Calculated properties

## rutile tin dioxide (1 1 0), 10.2-Å-thick slab
PBE+D3(BJ) results
remark: doubtful: it includes the strain energy of another functional's geometry
surface energy γ: 1.41 J/m2

## orthorhombic Al3AsP2 (1 0 0) (space group Imm2), 5.8-Å-thick slab
revPBE+D3(BJ) results
remark: doubtful: it includes the strain energy of another functional's geometry
surface energy γ: 1.33 J/m2

## tetragonal HfO4W (1 0 1) (space group P4/mmm), 8.6-Å-thick slab
PET-OMat-S (machine-learned potential) results
surface energy γ: 1.06 J/m2

## ZnSn2O5 (space group Cmcm), (001) surface, 5.2 Å film
rigid-ion Morse (force field) results
surface energy γ: 2.02 J/m2

## tetragonal Fe2NiRu (1 1 0) (space group P4/mmm), 4.2-Å-thick slab
MACE-MPA-0 (machine-learned potential) results
surface energy γ: 1.86 J/m2

## M'-YTaO4 (space group P2/c), (010) surface, 11.1 Å film
DFT-PBE results
surface energy γ: 0.58 J/m2

## rutile TiO2 (space group P42/mnm), (100) surface, 4.6 Å film
Buckingham (force field) results
surface energy γ: 2.07 J/m2
observed: TiO2 (rutile, P42/mnm): mean surface energy = 2.2 J/m² (calorimetry)

## orthorhombic NbNi3 (1 0 0) (space group Pmmn), 8.4-Å-thick slab
DFT-PBEsol results
surface energy γ: 2.48 J/m2

## orthorhombic TiSi (titanium monosilicide) (space group Cmmm), (0 1 0) surface plane, 8.3-Å-thick slab
DFT-PBEsol results
surface energy γ: 1.38 J/m2

## CoCu (space group C2/m), (100) surface, 4.0 Å film
MEAM (force field) results
surface energy γ: 1.37 J/m2

## Ti4VN5 (space group Immm), (001) surface, 14.8 Å film
PET-MAD-S 1.6 (machine-learned potential) results
surface energy γ: 2.96 J/m2

## L12 Ir3Sc (1 1 1) (space group Pm-3m), 11.2-Å-thick slab
PET-MAD-S 1.6 (machine-learned potential) results
surface energy γ: 2.26 J/m2

## rhombohedral AsLi2PZn2 (11-20) (space group R3m), 6.2-Å-thick slab
DFT (LDA) results
remark: doubtful: it includes the strain energy of another functional's geometry
surface energy γ: 0.81 J/m2

## rutile-type silica (0 0 1), 9.4-Å-thick slab
SevenNet-l3i5 (machine-learned potential) results
surface energy γ: 2.53 J/m2
observed: SiO2 (amorphous, fused silica): mean surface energy = 0.3 J/m² (approximate, solid-vapour)

## orthorhombic CLi (0 1 0) (space group Immm), 4.8-Å-thick slab
DFT (r2SCAN) results
remark: doubtful: it includes the strain energy of another functional's geometry
surface energy γ: 0.86 J/m2

## cubic AgMg2Zn (1 1 0) (space group Fm-3m), 11.7-Å-thick slab
PET-OMat-S (machine-learned potential) results
surface energy γ: 0.70 J/m2

## TaRu2Al (space group P4/mmm), (110) surface, 8.7 Å film
DFT (r2SCAN) results
remark: doubtful: it includes the strain energy of another functional's geometry
surface energy γ: 2.58 J/m2

## monoclinic Mo2Nb2W (1 0 0) (space group C2/m), 13.0-Å-thick slab
revPBE results
remark: doubtful: it includes the strain energy of another functional's geometry
surface energy γ: 2.53 J/m2

## tetragonal As2BaCo2 (1 0 1) (space group I4/mmm), 7.4-Å-thick slab
DFT (r2SCAN) results
remark: doubtful: it includes the strain energy of another functional's geometry
surface energy γ: 0.91 J/m2

## MoReS2Te2 (space group Imm2), (110) surface, 15.1 Å film
PET-OMat-S (machine-learned potential) results
surface energy γ: 0.55 J/m2

## rhombohedral CdHgSTe (11-20) (space group R3m), 6.7-Å-thick slab
DFT (r2SCAN) results
surface energy γ: 0.22 J/m2

## orthorhombic AuCuSn2 (0 0 1) (space group Pnnm), 4.4-Å-thick slab
MACE-MPA-0 (machine-learned potential) results
surface energy γ: 0.60 J/m2

## corundum-type indium oxide (0001) (space group R-3c), 12.1-Å-thick slab
MACE-MPA-0 (machine-learned potential) results
surface energy γ: 1.15 J/m2

## CrB-type SrSi (space group Cmcm), (001) surface, 4.1 Å film
DFT-PBE results
surface energy γ: 0.68 J/m2